{"formula": "rhombohedral perovskite GaLaO₃", "case": "Sr atom occupying a La lattice site, 1 in 8", "xc": "hybrid DFT (HSE06)", "computed widest gap near the Fermi level [eV]": 5.273, "computed gap between filled and empty levels [eV]": 0.000, "largest spin moment on one atom [μB]": 0.063, "measured": "undoped GaLaO3 (orthorhombic perovskite, Pnma): band gap 4.4 eV"}
{"formula": "(112̄0) AlInSc surface", "sg": "#187", "case": "13.9 Å film", "xc": "N12-SX", "computed band gap [eV]": 0.0}
{"formula": "Zr₂ScN₃", "sg": "#164", "xc": "DFT-PBEsol", "energy of formation [eV per atom]": -2.0}
{"formula": "Ir₂RuNb", "sg": "#123", "case": "neutral Ir vacancy, 32-atom cell", "xc": "hybrid DFT (HSE06)", "density of states within about 0.4 eV of the Fermi level [states/eV per atom]": 0.536}
{"formula": "Mg4ZnSTe3Se", "sg": "P1", "xc": "DFT-PBEsol", "onset of strong absorption (10 per μm) [eV]": 3.143, "reflectance at 589 nm [%]": 23.25, "refractive index at 589 nm": 2.861, "extinction coefficient at 589 nm": 0.035, "refractive index at 193 nm": 1.908, "extinction coefficient at 193 nm": 2.259}
{"formula": "WK₃O₃F₃", "sg": "#146", "case": "neutral O vacancy, 30-atom cell, from the pure elements", "xc": "DFT (r2SCAN)", "defect formation energy [eV]": 5.5}
{"formula": "ordered Zn₁.₅Cd₀.₅GePbAs₄", "sg": "#5", "xc": "hybrid DFT (HSE06)", "remark": "doubtful: it includes the strain energy of another functional's geometry", "energy of formation [eV per atom]": -0.1}
{"formula": "Sn₉Y₂Sr", "sg": "#123", "case": "Al atom occupying a Sn lattice site (site 1 of 4), 1 in 18", "xc": "DFT (r2SCAN)", "density of states within about 0.4 eV of the Fermi level [states/eV per atom]": 0.435}
{"formula": "(112̄0) Co₃RhRu₂ surface", "sg": "#156", "case": "3.9 Å film", "xc": "DFT (r2SCAN)", "density of states within about 0.2 eV of the Fermi level [states/eV per atom]": 0.945, "spin polarisation near the Fermi level [%]": -30.38, "largest spin moment on one atom [μB]": 2.197}
{"formula": "Co2PtNi2Al5", "sg": "P4/mmm", "xc": "DFT-PBEsol", "lattice constant a [Å]": 2.814, "lattice constant c [Å]": 15.22, "density [g/cm³]": 7.786, "mean distance to the nearest neighbour [Å]": 2.482, "shortest distance between two atoms [Å]": 2.453}
{"formula": "Ca₄PBr₅", "sg": "#12", "case": "Ge atom occupying a P lattice site, 1 in 4", "xc": "hybrid DFT (HSE06)", "lattice constant a [Å]": 18.41, "lattice constant b [Å]": 4.196, "lattice constant c [Å]": 8.461, "mean distance from the doped site to its 6 nearest neighbours [Å]": 2.941, "change in volume per atom [%]": 1.236}
{"formula": "(101̄0) CoW surface", "sg": "#166", "case": "5.4 Å film", "xc": "hybrid DFT (HSE06)", "net moment [μB per atom]": 0.9}
{"formula": "Al₆NiCu₅", "sg": "#10", "xc": "DFT (r2SCAN)", "volume [Å³ per atom]": 13}
{"formula": "Mo₃Ta₂", "sg": "#123", "xc": "rMS-RPBEl", "density of states within about 0.4 eV of the Fermi level [states/eV per atom]": 0.612}
{"formula": "Ga₄CuRh₃La₂", "sg": "#115", "case": "In atom occupying a Ga lattice site (site 2 of 3), 1 in 16", "xc": "DFT (r2SCAN)", "substitution energy [eV]": 0.5}
{"formula": "NiRuLaAs₂", "sg": "#129", "xc": "DFT (r2SCAN)", "lattice constant a [Å]": 4.283, "lattice constant c [Å]": 9.596, "density [g/cm³]": 8.460, "mean distance to the nearest neighbour [Å]": 2.579, "shortest distance between two atoms [Å]": 2.395}